compound & system & theory & Zn–Te distance to the leaving group [angstrom] \\
\hline
second intermediate in the aqueous-phase oxidation of the Zn-Te bond of Zn(OH)(H$_2$O)$_2$-TeH by Br$_2$, with Zn(OH)(H$_2$O)$_2$-TeH modelling ZnTe & 3 further explicit waters, etchant at 1 mol/L, multistep oxidation; at this point: with the bond whole and no new group other than water on the metal after the oxidant has split & B3LYP-D4/C-PCM & 2.702 \\